Calculated properties

With SevenNet-l3i5+D3(BJ) (machine-learned potential), we obtain for CsCl-type RbBr in No. 221 ([110] axis strained by +2.25%, remaining dimensions unchanged) a min. optical phonon freq. at Γ (imag. as negative) of 64.11 cm^-1.
Calculations on cubic In4PAs3 in No. 215 (under uniaxial strain of +0.8% in the [111] direction) with PET-OMAD-S (machine-learned potential) yield a min. optical phonon freq. at Γ (imag. as negative) of 51.94 cm^-1.
Calculations on rock-salt ZnO (under uniaxial strain of +2% in the [110] direction) with rigid-ion Morse (force field) yield a min. optical phonon freq. at Γ (imag. as negative) of 296.9 cm^-1.
With PBE, we obtain for trigonal Cd2BeS2Se in No. 156 a min. optical phonon freq. at Γ (imag. as negative) of 33.47 cm^-1.